{"formula": "Sr2FeAlO6", "sg": "P4/mmm", "case": "point defect V_Sr^0, 40-atom supercell", "xc": "optB88-vdW", "density of states within about 0.4 eV of the Fermi energy [states/eV per atom]": 0.454, "electron spin polarization in an energy window around EF [%]": -15.65, "maximum site-projected spin moment [μB]": 2.382}
{"formula": "Sr2Pd5P2", "sg": "P4/mmm", "case": "point defect Ca_Sr (16-fold site), on 1 of 8 sublattice sites", "xc": "r²SCAN", "density of states within about 0.4 eV of the Fermi energy [states/eV per atom]": 0.340}
{"formula": "RhIn2S4", "sg": "Imma", "xc": "PBEsol", "density of states within about 0.4 eV of the Fermi energy [states/eV per atom]": 0.247}
{"formula": "ordered Hf0.5Zr1.5CN", "sg": "Pmm2", "case": "point defect Mo_Zr (site 3 of 3), on 1 of 12 sublattice sites", "xc": "HSE06", "density of states within about 0.4 eV of the Fermi energy [states/eV per atom]": 0.219}
{"formula": "TaMnPt2", "sg": "P4/mmm", "case": "point defect Nb_Ta, on 1 of 8 sublattice sites", "xc": "r²SCAN", "remark": "doubtful: the average over energy may be far from the value at the Fermi level itself, and can even change the other way", "density of states within about 0.4 eV of the Fermi energy [states/eV per atom]": 0.395, "electron spin polarization in an energy window around EF [%]": -39.35}
{"formula": "SrAg5", "sg": "F-43m", "xc": "SCAN", "density of states within about 0.4 eV of the Fermi energy [states/eV per atom]": 0.407}
{"formula": "ordered Hf0.25Zr0.75P", "sg": "Pm-3m", "case": "point defect V_Zr^0, 32-atom supercell", "xc": "TASK", "density of states within about 0.4 eV of the Fermi energy [states/eV per atom]": 0.397}
{"formula": "Sc2CoNiGa10", "sg": "P4/mmm", "case": "point defect C_i^0, 28-atom supercell", "xc": "PBEsol", "density of states within about 0.4 eV of the Fermi energy [states/eV per atom]": 0.339}
{"formula": "Ta2PdS6", "sg": "C2/m", "case": "point defect Si_S (site 3 of 3), on 1 of 18 sublattice sites", "xc": "HSE06+D3(BJ)", "density of states within about 0.4 eV of the Fermi energy [states/eV per atom]": 0.177}
{"formula": "Sc3Zn8Al", "sg": "R3m", "case": "point defect Si_Al, on 1 of 4 sublattice sites", "xc": "SG4", "density of states within about 0.4 eV of the Fermi energy [states/eV per atom]": 0.611}
{"formula": "Ca2Pd3Zn", "sg": "R-3m", "case": "Sr substituting for Ca, 1 in 8", "xc": "HISS", "density of states within about 0.4 eV of the Fermi energy [states/eV per atom]": 0.264}
{"formula": "Ca2HfTaN4", "sg": "P2/m", "case": "neutral N interstitial, 32-atom cell", "xc": "r2SCAN+D3(BJ)", "density of states within about 0.4 eV of the Fermi energy [states/eV per atom]": 0.191}
{"formula": "LaCu2GaGe", "sg": "I4mm", "case": "Zn substituting for Ga, 1 in 5", "xc": "r²SCAN", "density of states within about 0.4 eV of the Fermi energy [states/eV per atom]": 0.385}
{"formula": "Sr3PdP4", "sg": "Immm", "case": "Ca substituting for Sr (8-fold site), 1 in 12", "xc": "r²SCAN", "density of states within about 0.4 eV of the Fermi energy [states/eV per atom]": 0.258}
{"formula": "TiMnGe", "sg": "Ima2", "case": "Sc substituting for Ti (11-fold site), 1 in 12", "xc": "r²SCAN", "remark": "doubtful", "density of states within about 0.4 eV of the Fermi energy [states/eV per atom]": 0.440, "electron spin polarization in an energy window around EF [%]": 2.41, "total magnetization of the cell [μB]": 31.26, "maximum site-projected spin moment [μB]": 3.509}
{"formula": "MgZrRh", "sg": "Pnma", "xc": "r²SCAN", "density of states within about 0.4 eV of the Fermi energy [states/eV per atom]": 0.593}